## P substituting for Al at the Σ3 (111)[1-10] symmetric tilt grain boundary in CsCl-type IrAl, most stable site, one solute atom per 0.62 nm²
DFT-r2SCAN results
minimum P-Ir distance from the solute: 2.24 Å
minimum P-Al distance from the solute: 2.98 Å
Bader charge on the P solute atom: 0.21 e
Voronoi cell volume of the P solute: 14.9 Å3